First-principles data

HfRuN [P4/nmm]
functional: DFT-PBEsol
remark: without LO-TO splitting
top zone-centre optical mode: 635 cm⁻¹